Calculated properties

r²SCAN gives tetragonal Ga5CoU in P4/mmm, no. 123 a reflectivity for light of wavelength 450 nm of 57 %, a reflectivity for light of wavelength 550 nm of 55 %, a reflectivity for light of wavelength 633 nm of 55 % and a reflectivity for light of wavelength 650 nm of 56 %.

r²SCAN gives HfZrNi4 in F-43m a reflectivity for light of wavelength 450 nm of 51 %, a reflectivity for light of wavelength 550 nm of 63 %, a reflectivity for light of wavelength 633 nm of 69 % and a reflectivity for light of wavelength 650 nm of 69 %.

r²SCAN predicts that Ag4ZnIn in P4/mmm has a reflectivity for light of wavelength 450 nm of 64 %, a reflectivity for light of wavelength 550 nm of 68 %, a reflectivity for light of wavelength 633 nm of 77 % and a reflectivity for light of wavelength 650 nm of 80 %.

r²SCAN predicts that tetragonal CuNi2Ta in I4/mmm, no. 139 has a reflectivity for light of wavelength 450 nm of 50 %, a reflectivity for light of wavelength 550 nm of 55 %, a reflectivity for light of wavelength 633 nm of 57 % and a reflectivity for light of wavelength 650 nm of 55 %.

r²SCAN gives Y2RhPt5 in Pbam a reflectivity for light of wavelength 450 nm of 64 %, a reflectivity for light of wavelength 550 nm of 54 %, a reflectivity for light of wavelength 633 nm of 44 % and a reflectivity for light of wavelength 650 nm of 44 %.

r²SCAN predicts that Sc6CoP2 in P-62m has a reflectivity for light of wavelength 450 nm of 39 %, a reflectivity for light of wavelength 550 nm of 46 %, a reflectivity for light of wavelength 633 nm of 48 % and a reflectivity for light of wavelength 650 nm of 48 %.

r²SCAN gives tetragonal GaIrMg2Sr in P4/mmm, no. 123 a reflectivity for light of wavelength 450 nm of 45 %, a reflectivity for light of wavelength 550 nm of 39 %, a reflectivity for light of wavelength 633 nm of 36 % and a reflectivity for light of wavelength 650 nm of 36 %.

r²SCAN predicts that SrIr2GaSi in P4/nmm has a reflectivity for light of wavelength 450 nm of 50 %, a reflectivity for light of wavelength 550 nm of 54 %, a reflectivity for light of wavelength 633 nm of 55 % and a reflectivity for light of wavelength 650 nm of 55 %.

r²SCAN gives Y3Ni4In7 in C2/m a reflectivity for light of wavelength 450 nm of 46 %, a reflectivity for light of wavelength 550 nm of 50 %, a reflectivity for light of wavelength 633 nm of 61 % and a reflectivity for light of wavelength 650 nm of 62 %.

r²SCAN predicts that tetragonal InAu2Ca5 in I4/mcm, no. 140 has a reflectivity for light of wavelength 450 nm of 66 %, a reflectivity for light of wavelength 550 nm of 64 %, a reflectivity for light of wavelength 633 nm of 65 % and a reflectivity for light of wavelength 650 nm of 66 %.

r²SCAN gives Y2IrPd in Fm-3m a reflectivity for light of wavelength 450 nm of 37 %, a reflectivity for light of wavelength 550 nm of 52 %, a reflectivity for light of wavelength 633 nm of 60 % and a reflectivity for light of wavelength 650 nm of 60 %.

r²SCAN gives orthorhombic ZrScCuSe4 in Imma, no. 74 a reflectivity for light of wavelength 450 nm of 33 %, a reflectivity for light of wavelength 550 nm of 45 %, a reflectivity for light of wavelength 633 nm of 41 % and a reflectivity for light of wavelength 650 nm of 42 %.

r²SCAN gives orthorhombic Ir2Ru3W3 in Pmmm, no. 47 a reflectivity for light of wavelength 450 nm of 64 %, a reflectivity for light of wavelength 550 nm of 63 %, a reflectivity for light of wavelength 633 nm of 62 % and a reflectivity for light of wavelength 650 nm of 62 %.

r²SCAN gives monoclinic TiHf2Ca3As6 in C2/m, no. 12 a reflectivity for light of wavelength 450 nm of 35 %, a reflectivity for light of wavelength 550 nm of 35 %, a reflectivity for light of wavelength 633 nm of 43 % and a reflectivity for light of wavelength 650 nm of 44 %.

r²SCAN gives hexagonal Ga6Cu3Y2 in P-62m, no. 189 a reflectivity for light of wavelength 450 nm of 53 %, a reflectivity for light of wavelength 550 nm of 52 %, a reflectivity for light of wavelength 633 nm of 53 % and a reflectivity for light of wavelength 650 nm of 54 %.

r²SCAN predicts that Ba2Ni5Zn12 in R-3m has a reflectivity for light of wavelength 450 nm of 53 %, a reflectivity for light of wavelength 550 nm of 54 %, a reflectivity for light of wavelength 633 nm of 55 % and a reflectivity for light of wavelength 650 nm of 55 %.

r²SCAN predicts that monoclinic Ga6PdMg2 in C2/m, no. 12 has a reflectivity for light of wavelength 450 nm of 71 %, a reflectivity for light of wavelength 550 nm of 73 %, a reflectivity for light of wavelength 633 nm of 73 % and a reflectivity for light of wavelength 650 nm of 73 %.

r²SCAN predicts that orthorhombic Al3Cu2Hf2 in Cmcm, no. 63 has a reflectivity for light of wavelength 450 nm of 53 %, a reflectivity for light of wavelength 550 nm of 57 %, a reflectivity for light of wavelength 633 nm of 57 % and a reflectivity for light of wavelength 650 nm of 57 %.

r²SCAN gives tetragonal NiZrSc4 in P4/mmm, no. 123 a reflectivity for light of wavelength 450 nm of 44 %, a reflectivity for light of wavelength 550 nm of 46 %, a reflectivity for light of wavelength 633 nm of 53 % and a reflectivity for light of wavelength 650 nm of 55 %.

r²SCAN gives hexagonal Ga6Cu3Ca2 in P-62m, no. 189 a reflectivity for light of wavelength 450 nm of 56 %, a reflectivity for light of wavelength 550 nm of 60 %, a reflectivity for light of wavelength 633 nm of 64 % and a reflectivity for light of wavelength 650 nm of 65 %.

r²SCAN gives tetragonal Al2Ag in P4/nmm, no. 129 a reflectivity for light of wavelength 450 nm of 88 %, a reflectivity for light of wavelength 550 nm of 86 %, a reflectivity for light of wavelength 633 nm of 81 % and a reflectivity for light of wavelength 650 nm of 80 %.

r²SCAN predicts that Ba4RhO6 in I4/mmm has a reflectivity for light of wavelength 450 nm of 15 %, a reflectivity for light of wavelength 550 nm of 12 %, a reflectivity for light of wavelength 633 nm of 15 % and a reflectivity for light of wavelength 650 nm of 17 %.

r²SCAN gives tetragonal Ir4ZrCaSi4 in P4/mmm, no. 123 a reflectivity for light of wavelength 450 nm of 43 %, a reflectivity for light of wavelength 550 nm of 49 %, a reflectivity for light of wavelength 633 nm of 49 % and a reflectivity for light of wavelength 650 nm of 50 %.

r²SCAN gives orthorhombic Au2Pd3B in Immm, no. 71 a reflectivity for light of wavelength 450 nm of 47 %, a reflectivity for light of wavelength 550 nm of 52 %, a reflectivity for light of wavelength 633 nm of 57 % and a reflectivity for light of wavelength 650 nm of 58 %.